bromellite (beryllium oxide), Vac_Be-mediated Li_Be diffusion, path: the lowest for long-range travel within one plane, charge -3
functional: DFT (r2SCAN)
remark: the pair may not be bound; a rival form or path lies close; not checked against measurements
lowest principal component of the activation elastic dipole tensor, transition state minus the orientation average of the ground state (positive if the crystal expands): -6.2 eV
intermediate principal component of the activation elastic dipole, saddle point minus orientation-averaged ground state (positive if it expands the crystal): -1.6 eV
largest eigenvalue of ΔPij = Pij(saddle) − ⟨Pij(ground state)⟩ averaged over orientations (positive for lattice expansion): 5.6 eV

fluorite calcium fluoride, interstitial vanadium diffusion, path: the lowest for long-range travel, charge +2
functional: DFT (r2SCAN)
remark: depends on the cell's size; the supercell may bias an open shell's anisotropy; not checked against measurements
lowest principal component of the activation elastic dipole tensor, transition state minus the orientation average of the ground state (positive if the crystal expands): 0.0 eV
intermediate principal component of the activation elastic dipole, saddle point minus orientation-averaged ground state (positive if it expands the crystal): 5.5 eV
largest eigenvalue of ΔPij = Pij(saddle) − ⟨Pij(ground state)⟩ averaged over orientations (positive for lattice expansion): 16.1 eV